Cr2F7 [P-1] by r²SCAN -> density 3.83 g/cm³, energy above competing phases 48 meV/atom, cohesive energy 4.29 eV/atom
tetragonal Sr2InTaO6 [I4/m] by GGA-PBE -> formation energy -2.66 eV per atom
Lu5IrPb2 [I4/mcm] by r²SCAN -> volume 25.8 Å³ per atom
triclinic OsSi4As4 [P1] by HSE -> theoretical band gap 2.00 eV
La3Al [P63/mmc] by r²SCAN -> volume 31.1 Å³ per atom
hexagonal GdYGa2Al2 [P-6m2] by r²SCAN -> largest atomic moment 7.20 μB, magnetisation 0.00 T, size of the spin polarisation at Fermi level 0.0 %, lead of parallel spins over the best other order -11 meV per magnetic atom
orthorhombic ZrIrPtCu [Pmmm] by PBEsol with the coupling to phonons -> Sommerfeld coefficient γ 2.30 mJ/(mol K²)
Cs2MnSe2 [Ibam] by r2SCAN+rVV10 -> magnetic moment 0.00 μB per atom